compound  system  theory  remark  result
a-In–Ga–Zn–O with cation ratio In:Ga:Zn = 1:1:2  Zn atom (neighbours O at 1.91, 1.95, 2.00 and 2.05 Å; nearest metal Zn at 3.00 Å), defect-free, quenched sample 5  r²SCAN  not checked against measurements; a learned potential made the glass  initial-state zinc 1s core-electron binding energy minus its mean value in the film without defects -0.16 eV
amorphous In-Ga-Zn oxide (In:Ga:Zn = 1:1:4)  Zn atom (bonded to 4 O; 3.57 Å from the defect) at an O vacancy holding one H (charge -1; as H on metal; the missing O was bonded to 1 In, 1 Ga and 1 Zn; nearest metals Ga at 2.0 Å, In at 2.1 Å, Zn at 2.4 Å, In at 3.2 Å and Zn at 3.5 Å)  r²SCAN  not checked against measurements; a learned potential made the glass; it may ionize in a larger cell; metals trap two of the electrons, and in HSE06 such forms are almost never as stable as charge +1; without the cell's charged background, about 0.2 eV higher per unit of positive charge; with the core hole its sign may differ  initial-state zinc 1s core-electron binding energy minus its mean value in the film without defects -0.38 eV; initial-state ΔBE(Zn 1s) vs. the same atom without the defect -0.05 eV
reduced-density amorphous InGaZnO$_4$ (ρ = 5.24 g cm⁻³)  Zn atom (bonded to 5 O; to 4 O without the defect; 2.76 Å from the defect) at an O vacancy (charge +2; the missing O was bonded to 1 In, 1 Ga and 1 Zn; nearest metals In at 1.8 Å, Zn at 2.1 Å, Ga at 2.5 Å, Zn at 2.8 Å and Zn at 3.1 Å)  r²SCAN  not checked against measurements; a learned potential made the glass; includes a lasting rearrangement of the glass; without the cell's charged background, about 0.2 eV higher per unit of positive charge; with the core hole its sign may differ  initial-state zinc 1s core-electron binding energy minus its mean value in the film without defects 0.28 eV; initial-state ΔBE(Zn 1s) vs. the same atom without the defect 0.34 eV
In-Zn-O in the amorphous phase (In:Zn at. ratio 5:1)  Zn atom (bonded to 4 O; 2.86 Å from the defect) at an O vacancy holding two H (charge 0; as two H on metals; the missing O was bonded to 4 In and 1 Zn; nearest metals Zn at 1.7 Å, In at 2.4 Å, In at 2.6 Å, In at 2.7 Å and In at 2.7 Å)  r²SCAN  not checked against measurements; a learned potential made the glass; with the core hole its sign may differ  initial-state zinc 1s core-electron binding energy minus its mean value in the film without defects 0.24 eV; initial-state ΔBE(Zn 1s) vs. the same atom without the defect 0.06 eV
amorphous In-Ga-Zn oxide (In:Ga:Zn = 1:3:6)  Zn atom (bonded to 3 O and 1 H; to 4 O without the defect; 1.69 Å from the defect) at interstitial H (charge -1; as H on metal; nearest metals Zn at 1.6 Å, Zn at 1.7 Å, Ga at 2.3 Å, Zn at 2.9 Å and Zn at 3.0 Å)  r²SCAN  not checked against measurements; a learned potential made the glass; usually not the lowest form at this charge; without the cell's charged background, about 0.2 eV higher per unit of positive charge; with the core hole its sign may differ  initial-state zinc 1s core-electron binding energy minus its mean value in the film without defects 0.15 eV; initial-state ΔBE(Zn 1s) vs. the same atom without the defect 0.26 eV
a-In–Ga–Zn–O with cation ratio In:Ga:Zn = 2:1:1  Zn atom (bonded to 4 O; 3.62 Å from the defect) at an O vacancy holding one H (charge +1; as H on metal; the missing O was bonded to 1 In, 1 Ga and 1 Zn; nearest metals Zn at 1.7 Å, In at 2.1 Å, Ga at 2.5 Å, Ga at 3.0 Å and Zn at 3.6 Å)  r²SCAN  not checked against measurements; a learned potential made the glass; includes a lasting rearrangement of the glass; without the cell's charged background, about 0.2 eV higher per unit of positive charge; with the core hole its sign may differ  initial-state zinc 1s core-electron binding energy minus its mean value in the film without defects 0.38 eV; initial-state ΔBE(Zn 1s) vs. the same atom without the defect 0.55 eV
amorphous In-Ga-Zn oxide (In:Ga:Zn = 3:1:1)  Zn atom (bonded to 4 O; 2.66 Å from the defect) at interstitial H (charge -1; as a hydroxyl; nearest metals In at 2.5 Å, Zn at 2.7 Å, In at 2.7 Å, In at 2.8 Å and Zn at 3.1 Å)  r²SCAN  not checked against measurements; a learned potential made the glass; it may ionize in a larger cell; metals trap two of the electrons, and in HSE06 such forms are almost never as stable as charge +1; without the cell's charged background, about 0.2 eV higher per unit of positive charge; with the core hole its sign may differ  initial-state zinc 1s core-electron binding energy minus its mean value in the film without defects 0.13 eV; initial-state ΔBE(Zn 1s) vs. the same atom without the defect 0.28 eV
In-Zn-O in the amorphous phase (In:Zn at. ratio 1:3)  Zn atom (bonded to 4 O; 3.19 Å from the defect) at interstitial H (charge +1; as a hydroxyl; nearest metals Zn at 2.3 Å, In at 2.7 Å, Zn at 2.7 Å, Zn at 2.8 Å and In at 2.8 Å)  r²SCAN  not checked against measurements; a learned potential made the glass; without the cell's charged background, about 0.2 eV higher per unit of positive charge; with the core hole its sign may differ  initial-state zinc 1s core-electron binding energy minus its mean value in the film without defects 0.02 eV; initial-state ΔBE(Zn 1s) vs. the same atom without the defect 0.07 eV
amorphous Ga-Zn oxide (Ga:Zn = 1:2)  Zn atom (bonded to 4 O; 3.37 Å from the defect) at interstitial H (charge +1; as a hydroxyl; nearest metals Zn at 2.5 Å, Zn at 2.5 Å, Zn at 2.5 Å, Zn at 2.9 Å and Ga at 2.9 Å)  r²SCAN  not checked against measurements; a learned potential made the glass; without the cell's charged background, about 0.2 eV higher per unit of positive charge; with the core hole its sign may differ  initial-state zinc 1s core-electron binding energy minus its mean value in the film without defects 0.21 eV; initial-state ΔBE(Zn 1s) vs. the same atom without the defect 0.06 eV
amorphous In-Zn oxide (In:Zn = 1:1)  Zn atom (neighbours O at 2.04, 2.04, 2.04, 2.08 and 2.15 Å; nearest metal In at 2.99 Å), defect-free, quenched sample 3  r²SCAN  not checked against measurements; a learned potential made the glass  initial-state zinc 1s core-electron binding energy minus its mean value in the film without defects -0.14 eV
amorphous In-Zn oxide (In:Zn = 1:5)  Zn atom (bonded to 4 O; 3.22 Å from the defect) at an O vacancy (charge +2; the missing O was bonded to 4 Zn; nearest metals Zn at 1.9 Å, Zn at 2.0 Å, Zn at 2.1 Å, Zn at 2.5 Å and Zn at 2.9 Å)  r²SCAN  not checked against measurements; a learned potential made the glass; without the cell's charged background, about 0.2 eV higher per unit of positive charge; with the core hole its sign may differ  initial-state zinc 1s core-electron binding energy minus its mean value in the film without defects 0.09 eV; initial-state ΔBE(Zn 1s) vs. the same atom without the defect 0.01 eV
a-In–Ga–Zn–O with cation ratio In:Ga:Zn = 2:1:2  Zn atom (bonded to 4 O; 3.95 Å from the defect) at interstitial H (charge -1; as H on metal; nearest metals In at 1.9 Å, In at 2.0 Å, Zn at 3.1 Å, Zn at 3.3 Å and Zn at 3.5 Å)  r²SCAN  not checked against measurements; a learned potential made the glass; usually not the lowest form at this charge; includes a lasting rearrangement of the glass; without the cell's charged background, about 0.2 eV higher per unit of positive charge; with the core hole its sign may differ  initial-state zinc 1s core-electron binding energy minus its mean value in the film without defects -0.08 eV; initial-state ΔBE(Zn 1s) vs. the same atom without the defect 0.17 eV
a-In–Ga–Zn–O with cation ratio In:Ga:Zn = 4:2:3  Zn atom (bonded to 3 O; to 4 O without the defect; 2.61 Å from the defect) at an O vacancy (charge +2; the missing O was bonded to 2 In and 2 Zn; nearest metals Zn at 2.3 Å, In at 2.5 Å, Zn at 2.6 Å, In at 3.1 Å and In at 3.3 Å)  r²SCAN  not checked against measurements; a learned potential made the glass; without the cell's charged background, about 0.2 eV higher per unit of positive charge; with the core hole its sign may differ  initial-state zinc 1s core-electron binding energy minus its mean value in the film without defects 0.75 eV; initial-state ΔBE(Zn 1s) vs. the same atom without the defect 0.44 eV
a-In–Ga–Zn–O with cation ratio In:Ga:Zn = 10:1:1  Zn atom (bonded to 4 O; 2.57 Å from the defect) at interstitial H (charge -1; as a hydroxyl; nearest metals In at 2.6 Å, Zn at 2.6 Å, In at 2.7 Å, In at 2.8 Å and Zn at 2.9 Å)  r²SCAN  not checked against measurements; a learned potential made the glass; it may ionize in a larger cell; metals trap two of the electrons, and in HSE06 such forms are almost never as stable as charge +1; without the cell's charged background, about 0.2 eV higher per unit of positive charge; with the core hole its sign may differ  initial-state zinc 1s core-electron binding energy minus its mean value in the film without defects -0.02 eV; initial-state ΔBE(Zn 1s) vs. the same atom without the defect 0.15 eV
amorphous In-Ga-Zn oxide (In:Ga:Zn = 5:1:3)  Zn atom (bonded to 4 O; 2.24 Å from the defect) at interstitial H (charge +1; as a hydroxyl; nearest metals Zn at 2.2 Å, Ga at 2.4 Å, In at 2.5 Å, In at 2.8 Å and In at 2.9 Å)  r²SCAN  not checked against measurements; a learned potential made the glass; without the cell's charged background, about 0.2 eV higher per unit of positive charge; with the core hole its sign may differ  initial-state zinc 1s core-electron binding energy minus its mean value in the film without defects 0.23 eV; initial-state ΔBE(Zn 1s) vs. the same atom without the defect 0.34 eV
a-In–Ga–Zn–O with cation ratio In:Ga:Zn = 5:1:6  Zn atom (bonded to 4 O and 1 H; to 4 O without the defect; 1.71 Å from the defect) at interstitial H (charge -1; as H on metal; nearest metals Zn at 1.6 Å, Zn at 1.7 Å, In at 2.7 Å, In at 3.4 Å and Ga at 3.6 Å)  r²SCAN  not checked against measurements; a learned potential made the glass; usually not the lowest form at this charge; includes a lasting rearrangement of the glass; without the cell's charged background, about 0.2 eV higher per unit of positive charge; with the core hole its sign may differ  initial-state zinc 1s core-electron binding energy minus its mean value in the film without defects -0.03 eV; initial-state ΔBE(Zn 1s) vs. the same atom without the defect -0.17 eV
a-In–Ga–Zn–O with cation ratio In:Ga:Zn = 2:3:1  Zn atom (bonded to 4 O; 3.48 Å from the defect) at an O vacancy (charge +2; the missing O was bonded to 1 In, 1 Ga and 1 Zn; nearest metals In at 2.8 Å, Zn at 2.9 Å, Ga at 3.1 Å, In at 3.3 Å and Ga at 3.5 Å)  r²SCAN  not checked against measurements; a learned potential made the glass; includes a lasting rearrangement of the glass; without the cell's charged background, about 0.2 eV higher per unit of positive charge; with the core hole its sign may differ  initial-state zinc 1s core-electron binding energy minus its mean value in the film without defects 0.12 eV; initial-state ΔBE(Zn 1s) vs. the same atom without the defect -0.01 eV